CsCuHfSeTe2 (Cmcm) by r2SCAN → net magnetic moment 0.00 μB/atom
Ag2Br6Pd (C2) by r2SCAN → net magnetic moment 0.00 μB/atom
CrO3V (P1) by r²SCAN+rVV10 → net magnetic moment 0.00 μB/atom
FeMn4Sb5 (C2/c) by r2SCAN → net magnetic moment 1.73 μB/atom
Au3Ca2Zn14 (R3m) by r2SCAN → net magnetic moment 0.00 μB/atom
Ir2Pt6B (I4/mmm) by PBE → net magnetic moment 0.00 μB/atom
CsGaSnTe4 (I222) by r2SCAN → net magnetic moment 0.00 μB/atom
K2Fe3O6 (P-1) by r²SCAN+U → net magnetic moment 0.36 μB/atom
Na3O4V (Pmn2_1) by r2SCAN → net magnetic moment 0.00 μB/atom
alpha-MnNaO2 (C2/m) by r²SCAN+U+rVV10 → net magnetic moment 0.00 μB/atom
Eu2F2O4S (C2) by r2SCAN (remark: the magnetic order is undecided) → net magnetic moment 1.56 μB/atom
CuNi2O3 (C2/m) by r2SCAN → net magnetic moment 0.00 μB/atom
O4SbV (P-42_1m) by r2SCAN → net magnetic moment 0.00 μB/atom
ZnCN2 (Cm) by r²SCAN+D4 → net magnetic moment 0.00 μB/atom
Be2MnO3 (Cc) by r²SCAN+U → net magnetic moment 0.00 μB/atom
LaLiO2 (P2_1/c) by r2SCAN → net magnetic moment 0.00 μB/atom